## Bi₂NiO₆ (#58)
r²SCAN+U results
Ni spin moment magnitude (with SOC): 1.64 μB

## Cs₄Y₃NpTe₈ (#166)
r²SCAN+rVV10 results
Np spin moment magnitude (with SOC): 3.69 μB
total spin magnetic moment with spin-orbit coupling: 3.88 μB per formula unit

## Hf₂FeNi (#123)
r2SCAN meta-GGA results
Hf spin moment magnitude (with SOC): 0.18 μB
Fe spin moment magnitude (with SOC): 1.53 μB
Ni spin moment magnitude (with SOC): 0.21 μB
total spin magnetic moment with spin-orbit coupling: 0.96 μB per formula unit

## GdUH2I4 (P-6m2)
r²SCAN+rVV10 results
Gd spin moment magnitude (with SOC): 6.87 μB
U spin moment magnitude (with SOC): 2.23 μB
total spin magnetic moment with spin-orbit coupling: 2.89 μB per formula unit

## LuFe₄Cm₃O₁₂ (#6)
r²SCAN+U results
Fe spin moment magnitude (with SOC): 3.92 μB
Cm spin moment magnitude (with SOC): 6.18 μB
total spin magnetic moment with spin-orbit coupling: 6.83 μB per formula unit

## UBr₂Cl (#63)
r²SCAN+rVV10 results
U spin moment magnitude (with SOC): 2.58 μB
total spin magnetic moment with spin-orbit coupling: 2.90 μB per formula unit

## Tl₃PuF₇ (#8)
r2SCAN meta-GGA results
Pu spin moment magnitude (with SOC): 3.33 μB
total spin magnetic moment with spin-orbit coupling: 3.84 μB per formula unit

## Hf₃Co₂Au₃ (#189)
r2SCAN meta-GGA results
Co spin moment magnitude (with SOC): 0.73 μB

## NaPuO2 (C2/c)
r2SCAN meta-GGA results
Pu spin moment magnitude (with SOC): 4.21 μB
total spin magnetic moment with spin-orbit coupling: 4.85 μB per formula unit

## Ce₂USe₄ (#122)
r²SCAN+rVV10 results
Ce spin moment magnitude (with SOC): 1.19 μB
U spin moment magnitude (with SOC): 2.63 μB
total spin magnetic moment with spin-orbit coupling: 5.84 μB per formula unit

## Hf2TiRh (P4/mmm)
r2SCAN meta-GGA results
Ti spin moment magnitude (with SOC): 1.29 μB

## Na₂PuO₄ (#55)
r2SCAN meta-GGA results
Pu spin moment magnitude (with SOC): 1.71 μB
total spin magnetic moment with spin-orbit coupling: 1.87 μB per formula unit